formula, symmetry, functional, largest lasting magnetic moment of any d shell in the paramagnetic regime [Bohr magnetons], largest instantaneous d-shell magnetic moment [Bohr magnetons], mass enhancement factor
Y3RhAl3Sn2, #189, PBEsol+DMFT, 0.022, 1.177, 1.012